Simulation summary

Al<sub>5</sub>GeP<sub>4</sub> in I-4, tetragonal
functional: GGA-PBEsol
net magnetic moment: 0.00 μB/atom